Simulation summary

formula, space group, case, measured, method, remark, calculated band gap Eg [eV]
BeTe, F-43m, -, band gap 2.8 eV (indirect), DD-RSH-CAM with spin-orbit coupling, -, 2.64
tetragonal TmAgTe2, -, -, -, r2SCAN meta-GGA, 4f levels left out, 1.09
Li12B4O3N, "R3m, rhombohedral", spin polarisation off, -, r2SCAN meta-GGA, -, 0.00
R-Nb2O5, -, -, Nb2O5 (amorphous): band gap 3.4 eV, HSE06 hybrid DFT, -, 3.73